Computed values

ωB97M-V//r²SCAN+rVV10 gives the reaction Ni(NMe3)* + NMe3(g) → Ni(NMe3)2* at the added Ni atom (originally bonded to 4 Cl) on NiCl2(10-14) surface with one added formula unit of NiCl2 (1.44 nm² surface cell) (remark: not checked against measurements) a reaction energy of the ligand's uptake of -0.87 eV.

DFT-r2SCAN gives an O vacancy (charge 0) in amorphous oxide of In and Ga in the atomic ratio 3:1 (remark: not checked against measurements; a learned potential made the glass; with the core hole its sign may differ; some sites may ionize in a larger cell; some sites aren't minima in HSE06; some sites include a lasting rearrangement of the glass) an initial-state O 1s binding energy shift (averaged over O atoms within 4 Å of the defect, relative to the same atoms in the defect-free structure, mean of 28 sites) of 0.02 eV, a minimum over 28 defect sites of the mean initial-state O 1s core-level binding-energy shift of O atoms within 4 Å of the defect, relative to the same atoms without the defect of -0.21 eV, an O 1s core-level shift ΔEB in the initial-state approximation, averaged over all O within 4 Å of the defect and referenced to those atoms without the defect (highest value among 28 sites) of 0.19 eV and a 1σ of ΔEB(O 1s, initial state) over 28 sites, each averaged over O within 4 Å of the defect, referenced to those atoms without the defect of 0.08 eV.

DD-r²SCAN gives Pt on Al's site in α-Al2O3 (R-3c) (net spin 1 μB at charge -2 and 0 μB at charge -3) (remark: one charge is never the lowest (negative U)) a charge-state transition level (2-/3-) referenced to the VBM of 7.35 eV and a charge-state transition level (2-/3-) under the CBM of 2.80 eV.

DFT-HSE06 gives Gd-doped tetragonal (P42/nmc) Hf0.75Zr0.25O2 with Gd on 12.5% of cation sites and compensating vacancies on 3.12% of O sites (relaxed lattice parameters and positions (zero stress), one Hf21Zr7Gd4O62 SQS, no configurational averaging) (remark: not checked against measurements; the tetragonal cell is distorted, and is tetragonal only on average; nearer to cubic than to tetragonal) a shortest axis of the pseudocubic unit cell of 5.124 Å, a length of the middle pseudocubic axis of 5.138 Å and a max(apc, bpc, cpc) of 5.181 Å.

DFT-r2SCAN predicts that an O atom (bonded to 2 Ga and 1 Zn; 3.83 Å from the defect) at interstitial H (charge +1; as a hydroxyl; nearest metals Zn at 2.4 Å, Zn at 2.5 Å, Ga at 2.6 Å, Zn at 2.7 Å and Ga at 3.0 Å) in amorphous Ga-Zn oxide (Ga:Zn = 2:1) (remark: not checked against measurements; a learned potential made the glass; includes a lasting rearrangement of the glass; without the cell's charged background, about 0.2 eV higher per unit of positive charge; with the core hole its sign may differ) has an initial-state O 1s binding energy relative to the average for oxygen in the defect-free film of 0.22 eV and an initial-state ΔBE(O 1s) vs. the same atom without the defect of 0.37 eV.

DFT-r2SCAN predicts that the point defect Mo(i) in tetragonal Zn2SnO4 (P4_122, no. 91) (remark: the guest may have taken a host atom's site) has a distance between Mo and its nearest neighbor O in the +4 charge state of 1.96 Å and a distance between Mo and its nearest neighbor O in the +3 charge state of 2.06 Å.

DFT-HSE06 gives the point defect Sb(Te) in cubic ordered Mg0.75Cd0.25Te (P-43m, no. 215) (atomically ordered alloy) (remark: a charge may not be stable; not checked against measurements) a most positive stable charge state of 3 e.

LAK on r²SCAN geometries gives a Ga atom (bonded to 5 O; 2.84 Å from the defect) at interstitial H (charge +1; as a hydroxyl; nearest metals Ga at 2.2 Å, Ga at 2.5 Å, In at 2.7 Å, In at 2.8 Å and Ga at 2.8 Å) in amorphous In-Ga oxide (In:Ga = 2:1) (remark: such values missed their lab check; a learned potential made the glass) a gallium-71 quadrupolar coupling C_Q of -24.5 MHz.

CCSD(T) with measured sublimation enthalpies predicts that the reaction WO2Cl2(g) + 1/2 CH3CH2OH(g) → W(s) + CO2(g) + 2 HCl(g) + 1/2 H2O(g) has a heat of reaction at 298 K (ΔH) of 1.39 eV.

DFT-r2SCAN predicts that one additional Cl atom incorporated in an amorphous Ru80P20 matrix (in one cell, at the highest saddle of the easiest endless path, with nearby atoms Ru 2.20, Ru 2.24, Ru 2.24, Ru 2.27, Ru 2.29, Ru 2.74 Å away) (remark: a learned potential made the glass; no mode is imaginary here, as the unstable one also moves the host) has a lowest of the three normal-mode frequencies of chlorine in a rigid host of 263 cm-1, an intermediate of the three vibrational eigenfrequencies of the Cl atom in a static host of 371 cm-1 and a highest of the three local vibrational mode (LVM) frequencies of Cl in the frozen host of 398 cm-1.

DFT-HSE06 gives the (Al(Zr) + Si(Hf)) complex in ordered Hf0.5Zr0.5O2 (Pc, no. 7) (polar orthorhombic phase, Hf and Zr in alternate (001) planes, charge 0, spin 1/2, about C1 symmetry, nucleus: Hf with 7 O at 2.09 to 2.25 Å, 3.66 Å from the atom with the most spin) (remark: a lower, rearranged state exists) a N↑ − N↓ in the atom's Voronoi cell of -0.001 electrons and an atomic d spin population ρd (PAW sphere) of -0.001 electrons.

HSE06 on r²SCAN geometries predicts that an O atom (bonded to 2 Ga and 1 Zn; 3.42 Å from the defect) at an O vacancy (charge 0; the missing O was bonded to 2 Ga and 1 Zn; nearest metals Ga at 1.3 Å, Zn at 1.8 Å, Ga at 2.4 Å, Ga at 2.9 Å and Zn at 3.5 Å) in amorphous oxide of Ga and Zn in the atomic ratio 5:1 (remark: such values missed their lab check; a learned potential made the glass) has a ¹⁷O C_Q of 5.58 MHz.